Calculated properties

ThSe2Cl2 [C2/m], sheet, 1 layer by vdW-DF-cx => calculated smallest direct gap 1.980 eV
(100)-oriented BiCoO3 surface [#62], t_film = 10.9 Å by HSE12+SOC => calculated smallest direct gap 2.276 eV
CaBiS2Br [#12] by DFT-LDA => calculated smallest direct gap 1.955 eV
PtPd2Te3Se3 [#146], free-standing 2D crystal, number of layers: 1 by r2SCAN+rVV10 => calculated smallest direct gap 0.650 eV
Cs3H2F [#71] by BLYP => calculated smallest direct gap 3.067 eV
HfSTe [#11] by r2SCAN+D3(BJ) (remark: doubtful: the gap is so narrow that the bands may be crossed or inverted) => calculated smallest direct gap 0.437 eV
CaTiF6, (001) film, about 8 Å thick, with Br for the outermost F by DFT-LDA => calculated smallest direct gap 2.678 eV
ordered Cd0.8Zn0.2S0.2Se0.8 [#160] by DFT-LDA => calculated smallest direct gap 0.325 eV